Ni2ScAl (Fm-3m) ((110) top surface, current in that plane and perpendicular to [1-10], single crystal with fully diffuse surfaces) was studied in r2SCAN + a Boltzmann size-effect model (remark: not checked against measurements; its bulk resistivity comes from a calculation that missed its lab check), where its square-wire resistivity at 295 K (5 nm wide) equals 20.8 μΩ cm, its square-wire resistivity at 295 K (10 nm wide) equals 17.2 μΩ cm and its square-wire resistivity at 295 K (20 nm wide) equals 15.4 μΩ cm.